Computed values

DFT (r2SCAN) gives Ca3Cu6Ga5 [Immm] a resistivity times mean free path along worst axis of 17.8 ×10⁻¹⁶ Ω m².
DFT (r2SCAN) predicts that Mg4TiRh5 [P4/mmm] has a resistivity times mean free path along worst axis of 14.3 ×10⁻¹⁶ Ω m².
DFT (r2SCAN) predicts that YSc3Ir4 [P4/mmm] has a resistivity times mean free path along worst axis of 27.5 ×10⁻¹⁶ Ω m².
DFT (r2SCAN) predicts that Pd3Pt2Cu3 [Immm] has a resistivity times mean free path along worst axis of 11.4 ×10⁻¹⁶ Ω m².